HfPtS4, isolated sheet, +1.5% biaxial strain in its plane by DFT (PBE) -> EA 5.19 eV
SSeSn2, isolated sheet by DFT (PBE) -> EA 3.40 eV
antimonous chloride, isolated sheet by hybrid DFT (HSE06) -> EA 4.03 eV
GeSe, sheet, -1% biaxial strain in its plane by DFT (PBE) -> EA 3.38 eV
Ge2SSe, isolated sheet by LAK (remark: doubtful) -> EA 2.93 eV
indium(II) selenide, isolated sheet, +1.6% uniaxial strain in its plane, at right angles to a shortest lattice vector, other dimensions held by DFT (r2SCAN) -> EA 4.57 eV
Bi4GeSnTe8, isolated sheet by revTPSS -> EA 4.28 eV
titanium disulphide, isolated sheet by DFT (r2SCAN) -> EA 5.77 eV